We ran PBEsol on rhombohedral PdNi7 (#166) and found that its lattice parameter a is 2.512 Å and its c-axis length is 48.46 Å.